{"formula": "Ba2Pd6GeSb", "sg": "C2/m", "xc": "r²SCAN", "resistivity times mean free path along worst axis [×10⁻¹⁶ Ω m²]": 41.0}
{"formula": "YCuAsO", "sg": "P4/nmm", "xc": "r²SCAN", "resistivity times mean free path along worst axis [×10⁻¹⁶ Ω m²]": 75.4}
{"formula": "Y2PtTe", "sg": "R-3m", "xc": "r2SCAN+rVV10", "resistivity times mean free path along worst axis [×10⁻¹⁶ Ω m²]": 28.4}
{"formula": "Sc6AsSe3S2", "sg": "C2/m", "xc": "r²SCAN", "resistivity times mean free path along worst axis [×10⁻¹⁶ Ω m²]": 30.0}